Calculated properties

RhPt3Sb4 [P-3m1], slab: large / RPBE (remark: +0.17 eV on another face) / DFT-RPBE ΔΔE_ads(H − S): -0.09 eV